DFT results

| crystal | case | theory | remark | result |
|---|---|---|---|---|
| ligand-exchange equilibrium [In(H2O)6]³⁺ + C4H2O4²⁻ ⇄ [In(C4H3O4)(OH)(H2O)4]⁺ + H2O in aqueous medium | ligand, in any protonation state: maleate | ωB97M-V/SMD//B3LYP-D4 with 12 explicit outer waters | this method missed its lab check; the method's mean absolute error on like measurements is 1.8 log units | log10 of the complex formation constant at 25 °C 5.8; standard reaction free energy ΔG° at 25 °C -33.3 kJ mol⁻¹ |
| [Ni(H2O)6]^2+ + C5H5N <=> [Ni(C5H5N)(H2O)5]^2+ + H2O (aqueous) | ligand, in any protonation state: pyridine | LC-ωPBE-D3(BJ)/SMD//B3LYP-D4 with no outer waters | the same calculation in ωB97M-V/SMD missed its lab check; the method's mean absolute error on like measurements is 8.8 log units | log10 of the complex formation constant at 25 °C 4.8 |
| aqueous equilibrium [Bi(NH3)3(H2O)3]³⁺ + NH3 + H2O ⇌ [Bi(NH3)4(H2O)4]³⁺ | - | r2SCAN-D4/SMD//B3LYP-D4 with 12 explicit outer waters | the same calculation in ωB97M-V/SMD missed its lab check; the method's mean absolute error on like measurements is 1.9 log units | log10 of the complex formation constant at 25 °C 5.8 |
| [Pt(H2O)4]^2+ + C3H4N2 <=> [Pt(C3H4N2)(H2O)3]^2+ + H2O (aqueous) | ligand, in any protonation state: imidazole | r2SCAN-D4/SMD//B3LYP-D4 with 12 explicit outer waters | the same calculation in ωB97M-V/SMD missed its lab check; the method's mean absolute error on like measurements is 1.9 log units | log10 of the complex formation constant at 25 °C 11.7 |
| [Mg(H2O)6]^2+ + NH3 <=> [Mg(NH3)(H2O)5]^2+ + H2O (aqueous) | - | PBE0-D3(BJ)/SMD//B3LYP-D4 with no outer waters | the same calculation in ωB97M-V/SMD missed its lab check; the method's mean absolute error on like measurements is 8.8 log units | log10 of the complex formation constant at 25 °C 2.3 |
| reaction [Co(H2O)6]²⁺ + C4H4NO2⁻ ⇌ [Co(C4H4NO2)(H2O)5]⁺ + H2O in aqueous solution | ligand, in any protonation state: succinimidate | r2SCAN-D4/SMD//B3LYP-D4 with no outer waters | the same calculation in ωB97M-V/SMD missed its lab check; the method's mean absolute error on like measurements is 8.8 log units | log10 of the complex formation constant at 25 °C 11.0 |
| anation of [GeF5(H2O)]⁻ by F⁻ to [GeF6]²⁻ in aqueous media (leaving group H2O) | - | PBE0-D3(BJ)/SMD//B3LYP-D4 with no outer waters | the same calculation in ωB97M-V/SMD missed its lab check; the method's mean absolute error on like measurements is 8.8 log units | log10 of the complex formation constant at 25 °C 16.6 |
| complex formation step C3H3NS + [In(H2O)6]³⁺ ⇌ [In(C3H3NS)(H2O)5]³⁺ + H2O in aqueous medium | ligand, in any protonation state: thiazole | r2SCAN-D4/SMD//B3LYP-D4 with no outer waters | the same calculation in ωB97M-V/SMD missed its lab check; the method's mean absolute error on like measurements is 8.8 log units | log10 of the complex formation constant at 25 °C 1.5 |
| reaction [Cu(H2O)6]²⁺ + CH2N5⁻ ⇌ [Cu(CH2N5)(H2O)5]⁺ + H2O in aqueous solution | ligand, in any protonation state: 5-aminotetrazolate | ωB97M-V/C-PCM//B3LYP-D4 with no outer waters | the same calculation in ωB97M-V/SMD missed its lab check | log10 of the complex formation constant at 25 °C 11.4 |
| displacement of 2 H2O from aqueous [Co(C2O4)(H2O)4] by C2O4²⁻ to form [Co(C2O4)2(H2O)2]²⁻ | ligand, in any protonation state: oxalate | ωB97M-V/SMD//B3LYP-D4 with no outer waters | this method missed its lab check; the method's mean absolute error on like measurements is 8.1 log units | log10 of the complex formation constant at 25 °C 9.9; standard reaction free energy ΔG° at 25 °C -56.2 kJ mol⁻¹ |
| the aqueous equilibrium [Ni(HO2)2(H2O)4] + HO2⁻ ⇌ [Ni(HO2)3(H2O)3]⁻ + H2O | ligand, in any protonation state: peroxide | ωB97M-V/SMD//B3LYP-D4 with no outer waters | this method missed its lab check; the method's mean absolute error on like measurements is 8.1 log units | log10 of the complex formation constant at 25 °C 8.2; standard reaction free energy ΔG° at 25 °C -46.8 kJ mol⁻¹ |
| aqueous complex formation ([Zn(H2O)6]^2+ + C3H5NO2S^2- = [Zn(C3H5NO2S)(H2O)2] + 4 H2O) | ligand, in any protonation state: L-cysteinate | DLPNO-CCSD(T)/CBS//B3LYP-D4 plus ωB97M-V/SMD solvation with no outer waters | the same calculation in ωB97M-V/SMD missed its lab check; the method's mean absolute error on like measurements is 9.5 log units | log10 of the complex formation constant at 25 °C 29.4 |
| reaction [Zn(H2O)6]²⁺ + CHO2⁻ ⇌ [Zn(CHO2)(H2O)5]⁺ + H2O in aqueous solution | ligand, in any protonation state: formate | ωB97M-V/C-PCM//B3LYP-D4 with no outer waters | the same calculation in ωB97M-V/SMD missed its lab check | log10 of the complex formation constant at 25 °C 10.1 |
| the aqueous equilibrium [Zn(H2O)6]²⁺ + NH2OH ⇌ [Zn(NH2OH)(H2O)5]²⁺ + H2O | ligand, in any protonation state: hydroxylamine | PBE0-D3(BJ)/SMD//B3LYP-D4 with 12 explicit outer waters | the same calculation in ωB97M-V/SMD missed its lab check; the method's mean absolute error on like measurements is 2.2 log units | log10 of the complex formation constant at 25 °C 2.0 |
| complex formation step NH2OH + [Sc(H2O)7]³⁺ ⇌ [Sc(NH2OH)(H2O)6]³⁺ + H2O in aqueous medium | ligand, in any protonation state: hydroxylamine | DLPNO-CCSD(T)/CBS//B3LYP-D4 plus ωB97M-V/SMD solvation with no outer waters | the same calculation in ωB97M-V/SMD missed its lab check; the method's mean absolute error on like measurements is 9.5 log units | log10 of the complex formation constant at 25 °C 3.9 |
| the aqueous equilibrium [Al(H2O)6]³⁺ + CH4N2O ⇌ [Al(CH4N2O)(H2O)5]³⁺ + H2O | ligand, in any protonation state: urea | ωB97M-V/SMD//B3LYP-D4 with 12 explicit outer waters | this method missed its lab check; the method's mean absolute error on like measurements is 1.8 log units | log10 of the complex formation constant at 25 °C 0.6; standard reaction free energy ΔG° at 25 °C -3.2 kJ mol⁻¹ |
| the aqueous equilibrium [CoCl(H2O)5]⁺ + Cl⁻ ⇌ [CoCl2(H2O)4] + H2O | - | PBE0-D3(BJ)/SMD//B3LYP-D4 with no outer waters | the same calculation in ωB97M-V/SMD missed its lab check; the method's mean absolute error on like measurements is 8.8 log units | log10 of the complex formation constant at 25 °C 6.8 |
| ligand exchange reaction [Au(H2O)4]³⁺ + C2H4NO2⁻ → [Au(C2H5NO2)(OH)(H2O)2]²⁺ + H2O in water | ligand, in any protonation state: glycinate | PBE0-D3(BJ)/SMD//B3LYP-D4 with 12 explicit outer waters | the same calculation in ωB97M-V/SMD missed its lab check; the method's mean absolute error on like measurements is 2.2 log units; a structure keeps a stray imaginary mode | log10 of the complex formation constant at 25 °C 18.8 |
| reaction of the [Ru(C6H4O2)(H2O)4]⁺ cation with the C6H4O2²⁻ dianion in water to produce [Ru(C6H4O2)2(H2O)2]⁻ plus 2 H2O | ligand, in any protonation state: catecholate | r2SCAN-D4/SMD//B3LYP-D4 with 12 explicit outer waters | the same calculation in ωB97M-V/SMD missed its lab check; the method's mean absolute error on like measurements is 1.9 log units | log10 of the complex formation constant at 25 °C 18.4 |
| formation of the neutral aqueous complex [LaF3(H2O)5] from [LaF2(H2O)6]⁺ and F⁻ with release of H2O | - | ωB97M-V/SMD//B3LYP-D4 with no outer waters | this method missed its lab check; the method's mean absolute error on like measurements is 8.1 log units | log10 of the complex formation constant at 25 °C 9.3; standard reaction free energy ΔG° at 25 °C -53.3 kJ mol⁻¹ |
| the aqueous equilibrium [TiF2(H2O)4]²⁺ + F⁻ ⇌ [TiF3(H2O)3]⁺ + H2O | - | r2SCAN-D4/SMD//B3LYP-D4 with no outer waters | the same calculation in ωB97M-V/SMD missed its lab check; the method's mean absolute error on like measurements is 8.8 log units | log10 of the complex formation constant at 25 °C 32.8 |
| the aqueous equilibrium [Co(H2O)6]³⁺ + C2H3O2⁻ ⇌ [Co(C2H3O2)(H2O)5]²⁺ + H2O | ligand, in any protonation state: acetate | ωB97M-V/SMD//B3LYP-D4 with 12 explicit outer waters | this method missed its lab check; the method's mean absolute error on like measurements is 1.8 log units | log10 of the complex formation constant at 25 °C 5.0; standard reaction free energy ΔG° at 25 °C -28.4 kJ mol⁻¹ |
| the aqueous equilibrium [Ru(H2O)6]³⁺ + C3H6NO2⁻ ⇌ [Ru(C3H6NO2)(H2O)4]²⁺ + 2 H2O | ligand, in any protonation state: β-alaninate | ωB97M-V/SMD//B3LYP-D4 with 12 explicit outer waters | this method missed its lab check; the method's mean absolute error on like measurements is 1.8 log units | log10 of the complex formation constant at 25 °C 15.4; standard reaction free energy ΔG° at 25 °C -87.8 kJ mol⁻¹ |
| reaction [Zn(HO2)2(H2O)3] + HO2⁻ ⇌ [Zn(HO2)3(H2O)2]⁻ + H2O in aqueous solution | ligand, in any protonation state: peroxide | ωB97M-V/C-PCM//B3LYP-D4 with no outer waters | the same calculation in ωB97M-V/SMD missed its lab check | log10 of the complex formation constant at 25 °C 11.9 |
| F⁻ coordination to aqueous [SbF3(H2O)2] forming [SbF4(H2O)]⁻ with loss of H2O | - | ωB97M-V/C-PCM//B3LYP-D4 with no outer waters | the same calculation in ωB97M-V/SMD missed its lab check | log10 of the complex formation constant at 25 °C 15.0 |
| complex formation step NH2OH + [In(H2O)6]³⁺ ⇌ [In(NH2OH)(H2O)5]³⁺ + H2O in aqueous medium | ligand, in any protonation state: hydroxylamine | PBE0-D3(BJ)/SMD//B3LYP-D4 with no outer waters | the same calculation in ωB97M-V/SMD missed its lab check; the method's mean absolute error on like measurements is 8.8 log units | log10 of the complex formation constant at 25 °C 4.3 |
| aqueous equilibrium [La(H2O)9]³⁺ + C2H4O7P2⁴⁻ ⇌ [La(C2H4O7P2)(H2O)5]⁻ + 4 H2O | ligand, in any protonation state: 1-hydroxyethane-1,1-diphosphonate | PBE0-D3(BJ)/SMD//B3LYP-D4 with 12 explicit outer waters | the same calculation in ωB97M-V/SMD missed its lab check; the method's mean absolute error on like measurements is 2.2 log units | log10 of the complex formation constant at 25 °C 16.5 |
| the aqueous equilibrium [Al(H2O)6]³⁺ + C6H8N3O2⁻ ⇌ [Al(C6H8N3O2)(H2O)3]²⁺ + 3 H2O | ligand, in any protonation state: L-histidinate | ωB97M-V/SMD//B3LYP-D4 with 12 explicit outer waters plus a DLPNO-CCSD(T) correction found without them | the same calculation in ωB97M-V/SMD missed its lab check; the method's mean absolute error on like measurements is 2.3 log units | log10 of the complex formation constant at 25 °C 9.4 |
| the aqueous equilibrium [GaF5]²⁻ + F⁻ ⇌ [GaF6]³⁻ | - | LC-ωPBE-D3(BJ)/SMD//B3LYP-D4 with no outer waters | the same calculation in ωB97M-V/SMD missed its lab check; the method's mean absolute error on like measurements is 8.8 log units | log10 of the complex formation constant at 25 °C 2.2 |
| formation of [Bi(NH3)5(H2O)2]³⁺ from [Bi(NH3)4(H2O)4]³⁺ and NH3 in aqueous solution with release of 2 H2O | - | DLPNO-CCSD(T)/CBS//B3LYP-D4 plus ωB97M-V/SMD solvation with no outer waters | the same calculation in ωB97M-V/SMD missed its lab check; the method's mean absolute error on like measurements is 9.5 log units | log10 of the complex formation constant at 25 °C 2.8 |
| [Cu(H2O)4]⁺(aq) + C6H4NO2⁻(aq) ⇌ [Cu(C6H4NO2)(H2O)](aq) + 3 H2O | ligand, in any protonation state: picolinate | r2SCAN-D4/SMD//B3LYP-D4 with no outer waters | the same calculation in ωB97M-V/SMD missed its lab check; the method's mean absolute error on like measurements is 8.8 log units; a structure keeps a stray imaginary mode | log10 of the complex formation constant at 25 °C 13.9 |
| reaction [Ni(H2O)6]²⁺ + CH3O3S⁻ ⇌ [Ni(CH3O3S)(H2O)5]⁺ + H2O in aqueous solution | ligand, in any protonation state: methanesulfonate | PBE0-D3(BJ)/SMD//B3LYP-D4 with 12 explicit outer waters | the same calculation in ωB97M-V/SMD missed its lab check; the method's mean absolute error on like measurements is 2.2 log units | log10 of the complex formation constant at 25 °C 3.7 |